r2SCAN+rVV10 run on KLiO (space group Cmce) finished: magnetic moment per atom = 0.00 μ_B/atom
r2SCAN+D4 run on ordered Hf0.5Zr0.5NI (space group Pmm2, no. 25) finished: magnetic moment per atom = 0.00 μ_B/atom
r2SCAN run on LiOs2Si (space group Fm-3m, no. 225) finished: magnetic moment per atom = 0.00 μ_B/atom
r2SCAN run on LaOsSi (space group P213, no. 198) finished: magnetic moment per atom = 0.00 μ_B/atom
r2SCAN+rVV10 run on KMo3O9 (space group Cm, no. 8) finished: magnetic moment per atom = 0.00 μ_B/atom
r2SCAN run on NaLiI2 (space group I-42d) finished: magnetic moment per atom = 0.00 μ_B/atom
r2SCAN run on NaPt4In4 (space group R-3m, no. 166) finished: magnetic moment per atom = 0.00 μ_B/atom
PBEsol run on Cr3BN (space group Cmcm) finished: magnetic moment per atom = 0.00 μ_B/atom
r2SCAN run on LiAu2 (space group Fd-3m) finished: magnetic moment per atom = 0.00 μ_B/atom
PBE run on Au3PbGe (space group P4mm, no. 99) finished: magnetic moment per atom = 0.00 μ_B/atom
r2SCAN+rVV10 run on LaNiSi (space group I41md) finished: magnetic moment per atom = 0.00 μ_B/atom
r2SCAN+rVV10 run on Ge2S3 (space group C2/c) finished: magnetic moment per atom = 0.00 μ_B/atom
r2SCAN+rVV10 run on MgInGaS4 (space group R3m, no. 160) finished: magnetic moment per atom = 0.00 μ_B/atom
r2SCAN run on CoBe3Zn2 (space group R-3m) finished: magnetic moment per atom = 0.00 μ_B/atom
PBE run on K3ICl4 (space group P-3m1, no. 164) finished: magnetic moment per atom = 0.00 μ_B/atom
HSE06 run on RbGaSbH (space group P3m1, no. 156) finished: magnetic moment per atom = 0.00 μ_B/atom